[r²SCAN] molybdenum disilicide (space group I4/mmm, tetragonal), one extra Ge atom, on a Si site, having kicked out the Si atom: magnetic moment of Ge = 0 μB, relaxation volume = 21.3 Å³, shortest Ge-Si distance = 2.53 Å, shortest Ge-Mo distance = 2.57 Å